* bare θ-TaN(0001), ending in Ta, surface Ta atom (bonded to 3 N, and to O of the adsorbate; level with the adsorbate-free surface's top heavy atom; one of 3 alike) beside reacted iPrOH (split into C3H7O (on Ta) and H (on Ta)), coverage 1.12 × 10¹⁴ cm⁻²: RPBE ΔSCF on r2SCAN+rVV10 geometries (remark: its lab check passed, but had no case like this; the surface is metastable, as it has a lower form; other products may be lower) Ta 4f7/2 core-level shift with respect to the substrate line -0.52 eV